Calculated properties

CsAgPSe3 (P21/c), S substituting for P, 1 in 4 / r²SCAN / M_tot per cell 1 μB / highest spin magnetic moment among all atomic sites 0.451 μB
Zn2CdS2Se (Cmc21) / mTASK / median optical excitation energy 7.906 eV
RbO₄I (I4₁/a), (001) face, 12.9 Å film / HSE / specific surface energy 0.13 J m-2
ScNi2Sb (P63/mmc), (10-10) surface, 3.6 Å film / EV93 (remark: doubtful: the average over energy may be far from the value at the Fermi level itself, and can even change the other way) / density of states N(E) averaged over approximately E_F ± 0.2 eV 0.639 states/eV per atom
MnNi₂Al₃ (P4/mmm), thallium substitutional on aluminum (TlAl) (13-fold site), 1 in 12 / r2SCAN+rVV10 / density of states N(E) averaged over approximately E_F ± 0.4 eV 0.440 states/eV per atom / spin polarization ratio near the Fermi energy -1.46 % / M_tot per cell 12.22 μB / highest spin magnetic moment among all atomic sites 3.303 μB
HfNi₂Te₃ (C2/m) / GGA-PBEsol / minimum optical phonon frequency ω_min at the Γ point (imaginary modes negative) 49.80 cm-1
Zr3AlC2 MAX phase (P63/mmc), Sr substituting for Zr (6-fold site), 1 in 18 / GGA-PBEsol / substitutional energy 5.45 eV
SrCo₅P₂ (Immm) / HSE / density of states N(E) averaged over approximately E_F ± 0.4 eV 0.376 states/eV per atom
Ag8Ge (I4/mmm), (100) surface, 12.9 Å film / HSE (remark: doubtful: it includes the strain energy of another functional's geometry) / specific surface energy 0.88 J m-2
ZnAlGaSe₂S₂ (P222) / GGA-PBEsol / compression modulus 52 GPa
Ta₂ReMn (Pmma) / GGA-PBEsol / density of states N(E) averaged over approximately E_F ± 0.4 eV 0.383 states/eV per atom / Hill-averaged shear modulus G_H 134.3 GPa / Hill-averaged Young's modulus 347.0 GPa / largest normal-mode wavenumber at the simulation cell's Brillouin-zone center 282.4 cm-1 / Poisson's ratio ν_H in the Hill approximation 0.292 / polycrystalline longitudinal elastic wave velocity v_l 5.227 km/s
Zr4NbC4 (I4/m), Hf substituting for Zr, 1 in 16 / r2SCAN+SOC / density of states N(E) averaged over approximately E_F ± 0.4 eV 0.400 states/eV per atom
Sc4InGaN2 (P-6m2) / r²SCAN / cell parameter a 3.247 Å / c-axis lattice parameter 14.40 Å / ρ 4.955 g/cc / average nearest-neighbor distance 2.430 Å / minimum distance between any two atoms 2.216 Å
Ir4Co3Ru2 (Imm2) / GGA-PBEsol / calculated VBM–CBM gap 0.00 eV
MgLaY, (100) film, about 8 Å thick, with Zn for the outermost Mg / GGA-PBEsol / work function 3.11 eV
YScMn₂CSi₂ (Cm) / PET-OMat-S (machine-learned potential) / Hill-averaged shear modulus G_H 67.69 GPa / Hill-averaged Young's modulus 172.1 GPa / Poisson's ratio ν_H in the Hill approximation 0.271 / polycrystalline longitudinal elastic wave velocity v_l 6.604 km/s / polycrystalline shear wave velocity 3.700 km/s / Debye temperature from elastic constants 497.5 K
ordered CuIn₀.₅Al₀.₅SSe (C2), neutral copper vacancy (VCu) (site 1 of 2), 32-atom cell / r²SCAN / calculated width of the largest electronic gap close to E_F 1.185 eV / calculated electronic gap between occupied and empty levels 0.000 eV
YbNi2P2 (I4/mmm), (100) surface, 9.6 Å film / r²SCAN (remark: doubtful) / density of states N(E) averaged over approximately E_F ± 0.2 eV 1.216 states/eV per atom
CoNiCu₄ (P3m1) / PET-OMat-S (machine-learned potential) / atomic volume 11.4 A^3/atom
Pd₃Ni₃In₁₄ (R3m) / r2SCAN+SOC / density of states N(E) averaged over approximately E_F ± 0.4 eV 0.257 states/eV per atom
Y₂IrSi (Amm2), (010) face, 4.1 Å film / r²SCAN / average nearest-neighbor distance 2.572 Å / vertical distance between the film's topmost and bottommost nuclei 2.440 Å / minimum distance between any two atoms 2.350 Å
Hg6S5Te (C2), As substituting for S (site 3 of 3), 1 in 15 / r2SCAN+D3(BJ) / c-axis lattice parameter 19.34 Å / doped-site bond distance d_avg, averaged over the 2 nearest neighbours 2.497 Å / lattice volume change on a per-atom basis -0.882 %
In5GaP6 (C2), neutral P vacancy (site 1 of 3), 36-atom cell / r²SCAN (remark: doubtful: the moment doesn't fit the electron count, so bands are partly filled on this k-mesh) / M_tot per cell 0.833 μB / highest spin magnetic moment among all atomic sites 0.058 μB
AgIn₅, (010) film, about 13 Å thick, with Cd for the outermost In / r²SCAN (remark: doubtful) / density of states N(E) averaged over approximately E_F ± 0.2 eV 0.403 states/eV per atom
TiNb₃C₂P₂ (P3m1), (112̄0) face, 8.1 Å film / GGA-PBEsol / work function 4.03 eV
CaAl₄ (I4/mmm), (100) face, 4.3 Å film / HSE (remark: doubtful: it includes the strain energy of another functional's geometry) / specific surface energy 0.92 J m-2
Cr23C6-type Co₂₃B₆, arsenic substitutional on cobalt (AsCo) (next to 3 B), 1 in 23 / PET-OMat-S (machine-learned potential) / substitutional energy 1.67 eV
Ti₄InGeC₂ (P6̄m2), (112̄0) face, 7.7 Å film / HISS / density of states N(E) averaged over approximately E_F ± 0.2 eV 0.312 states/eV per atom
Sr₂AgCu₃Sb₄ (C222) / BEEF-vdW / density of states N(E) averaged over approximately E_F ± 0.4 eV 0.309 states/eV per atom
TiMoVO₆ (P4₂nm), (100) face, 9.4 Å film / r²SCAN / VBM depth below vacuum 5.55 eV
ordered AlTa₀.₅Nb₀.₅O₄ (Cm), neutral aluminum vacancy (VAl) (site 1 of 2), 36-atom cell / HSE / calculated width of the largest electronic gap close to E_F 2.808 eV / calculated electronic gap between occupied and empty levels 1.882 eV / M_tot per cell 3 μB / highest spin magnetic moment among all atomic sites 0.765 μB
ordered Mg₀.₂Cd₀.₄Zn₀.₄O (I4̄m2), neutral oxygen vacancy (VO) (next to 4 Zn), 50-atom cell, from the pure elements / MACE-MPA-0 (machine-learned potential) / formation energy 4.22 eV